DFT results

* barium rhodium silicide BaRh2Si2 (I4/mmm), compare: structure: PBEsol against the same structure relaxed again energy in PBEsol above the lower structure in its try's report 11 meV per atom